Simulation summary

[PBEsol] cubic Cu3InC [Pm-3m], using the Ni3InC cell parameters: lowest zone-center optical phonon frequency (negative if imaginary) = 64.22 1/cm
[r²SCAN+D3(BJ)] W2Ti2S7Se [P3m1], +3% biaxial strain in the (0001) plane, other dimensions held: lowest zone-center optical phonon frequency (negative if imaginary) = 13.47 1/cm